transition-state theory on rev-vdW-DF2//r2SCAN+rVV10 gives the reaction [C4H7O2]* + HfCl4 → Cl* + [C4H7O2]HfCl3 at a full inhibitor layer of butanoic acid (bound by nPrCOOH + OH* → C4H7O2* + H2O; 3.4 per nm²) on non-crystalline SiO2 with 4.1 surface OH groups per square nanometer (in-plane cell area 1.45 nm², pressure of the gas 10 Pa) (remark: not checked against measurements; one patch of a glass that a learned potential made; the separated products may be too high; the slab has a lower form; with estimated vibrations) an Ea,des of the gaseous product at 250 °C (Arrhenius) of 1.46 eV and a log10 k in s⁻¹ for the product desorption step at 250 °C of 6.0.

DFT-r2SCAN predicts that a Ga atom (bonded to 4 O; 2.39 Å from the defect) at interstitial H (charge -1; as a hydroxyl; nearest metals Ga at 2.4 Å, Zn at 2.6 Å, In at 2.8 Å, Ga at 3.1 Å and Zn at 3.3 Å) in amorphous InGaZnO4 (remark: such values missed their lab check; a learned potential made the glass; metals trap two of the electrons, and in HSE06 such forms are almost never as stable as charge +1; includes a lasting rearrangement of the glass) has a ⁷¹Ga quadrupolar coupling constant C_Q of -24.6 MHz and an EFG asymmetry parameter η of 0.86.